Computed values

Task: estimate the HSE06 hybrid DFT result for BeMg2Zn2Te5 [R3m] (-2.4% uniaxial strain along [1-100]).
Answer: calculated energy band gap 2.6 eV

Task: estimate the optB88-vdW result for monoclinic ordered ReS₁.₅Te₀.₅ [Pm].
Answer: calculated energy band gap 0.0 eV